{"compound": "amorphous HfO2 with 6.7 OH/nm²", "system": "reaction [C3H4F3S]* + HfCl4 → Cl* + [C3H4F3S]HfCl3 at a full inhibitor layer of CF3C2H4SH (bound by CF3C2H4SH + OH* → C3H4SF3* + H2O; 3.3 per nm²), less one molecule per cell,, 1.19 nm² cell", "method": "r²SCAN+rVV10", "remark": "not checked against measurements; from a constrained structure, not a true saddle; one patch of a glass that a learned potential made; the constraint may raise the top; the products lie above the transition state", "transition-state level, with the zero of energy at the separated reactants [eV]": 0.03}
{"compound": "bare W(110)", "system": "reaction MoO2(acac)2 → MoO(acac)2* + O* (MoO2(acac)2 = bis(acetylacetonato)dioxomolybdenum) at a full inhibitor layer of butanethiol (bound by BuSH → C4H9S* + ½ H2; 6.1 per nm²), 1.48 nm² cell", "method": "r²SCAN+rVV10", "remark": "not checked against measurements; from a constrained structure, not a true saddle", "transition-state level, with the zero of energy at the separated reactants [eV]": 5.29, "ETS − EIS, with the adsorbed state as initial state (IS) [eV]": 5.99, "shift of the transition-state energy by the inhibitor, inhibited less uninhibited surface, each at its best site [eV]": 11.55}